formula & case & functional & remark & initial-state B 1s ΔBE referenced to the defect-free host (1 atom, distance to defect center 3.7 Å, algebraic minimum over 2 nonequivalent sites at that distance) [eV] & initial-state ΔE_B(B 1s) w.r.t. perfect crystal (one atom at r = 3.7 Å from defect center, higher-valued of 2 site types at this r) [eV] & initial-state B 1s ΔBE referenced to the defect-free host (1 atom, distance to defect center 3.8 Å, algebraic minimum over 2 nonequivalent sites at that distance) [eV] & initial-state ΔE_B(B 1s) w.r.t. perfect crystal (one atom at r = 3.8 Å from defect center, higher-valued of 2 site types at this r) [eV] & initial-state B 1s ΔBE referenced to the defect-free host (1 atom, distance to defect center 4.1 Å, algebraic minimum over 2 nonequivalent sites at that distance) [eV] & initial-state ΔE_B(B 1s) w.r.t. perfect crystal (one atom at r = 4.1 Å from defect center, higher-valued of 2 site types at this r) [eV] \\
\hline
h-boron nitride & Al–Si defect pair (Al_B–Si_B), using measured cell parameters, net charge +1 & r²SCAN & such values missed their lab check, which had only other elements & 1.36 & 1.64 & 0.24 & 0.77 & 1.40 & 1.66 \\